Simulation summary

[TASK] interstitial H near the interface of SiO2 on Si(001) under 1.5% biaxial compression, 8.3 Å into the Si from interface 1, bonded to 2 Si at charge +1, bonded to 1 Si at charge -1 (remark: one site in one model; the same calculation in HSE06 missed its lab check): thermodynamic charge-state transition energy (+1/-1) from the top of the silicon valence band = 0.50 eV